Calculated properties

According to rev-vdW-DF2, a vacancy of S beside a vacancy of S across the layer in free-standing monolayer 2H-MoS2 (remark: not checked against measurements) has an E_form of the neutral defect relative to bulk α-S of 5.58 eV, an E_form of the neutral defect, Mo-rich of 2.91 eV and an E_form of the neutral defect, S-rich of 5.58 eV. According to ωB97M-V//ωB97X-D3(BJ), gaseous TaH2⁺ (cation of: tantalum dihydride) has a ground-state multiplicity of 3. At the RPBE-D3//r²SCAN+rVV10 level, OH adsorbed on bare amorphous InGaZnO4 (coverage 0.86 per nm², intact) (remark: not checked against measurements; the gap nearly closes, so it's sensitive to the cell and method; one small patch, and a learned potential made the glass) shows an E_ads (negative for stable adsorption) of -1.83 eV. At the ωB97X-D3(BJ) level, gaseous ZrCl3(NMe2) (name: trichloro(dimethylamido)zirconium) shows a Hirshfeld charge q(Zr) of 0.63 e, a minimum Hirshfeld charge on a single Cl atom of -0.21 e, a highest Hirshfeld charge on any Cl atom of -0.19 e and a Hirshfeld partial charge of the N(CH3)2 ligand of -0.01 e. According to RPBE//r²SCAN+rVV10, the etch step *MoO2 + *O → MoO3(g) (the Mo is an adatom, and takes O from the terrace) on Mo(110) with 3.6×10¹⁴ cm⁻² O adsorbed on the terrace (1.12 nm² supercell) (remark: not checked against measurements; its electronic state is in doubt) has a reaction energy including product desorption of 4.99 eV, a reaction energy to the adsorbed products, before desorption of 1.03 eV, a desorption energy of the product molecule of 3.96 eV, a reaction energy, final state the adsorbed product in its most stable form found of 0.50 eV and a product desorption energy from the most stable adsorption geometry found of 4.48 eV. At the optB88-vdW//rev-vdW-DF2 level, the elementary step N(CH3)3* → CH3N(CH2)CH3* + H* at the Al/Ni-terminated (110) surface of NiAl (remark: not checked against measurements) shows a Δ_rE for separately adsorbed species of 0.58 eV. At the r2SCAN meta-GGA level, an O atom (bonded to 4 In; 3.76 Å from the defect) at interstitial H (charge -1; as a hydroxyl; nearest metals In at 2.6 Å, Zn at 2.6 Å, In at 2.7 Å, In at 2.8 Å and Zn at 2.9 Å) in amorphous In-Ga-Zn oxide (In:Ga:Zn = 10:1:1) (remark: such values missed their lab check; a learned potential made the glass; it may ionize in a larger cell; metals trap two of the electrons, and in HSE06 such forms are almost never as stable as charge +1) shows a C_Q(¹⁷O) of 1.76 MHz and an asymmetry parameter η of the electric field gradient tensor of 0.70. At the r²SCAN+rVV10 level, the reaction Mo(CO)6 → MoC6O6(NH2)* (in which the surface's Si-N bond parts, with what it took from the surface in brackets) at a full inhibitor layer of hexafluoroacetylacetone (enol) (bound by Hhfac + NH2* → C5HO2F6* + NH3; 1.7 per nm²) on a-Si3N4 slab terminated by NH2 (4.3 nm⁻²) and NH (4.3 nm⁻²) (surface cell area 1.16 nm²) (remark: one patch of a glass that a learned potential made; the slab has a lower form) shows a Bader net atomic charge of the reacting Si at the saddle point of 3.14 e, a Bader net atomic charge of the reacting N at the saddle point of -1.30 e, a Bader net atomic charge of the reacting C at the saddle point of 0.92 e and a Bader net atomic charge of the reacting O at the saddle point of -1.29 e.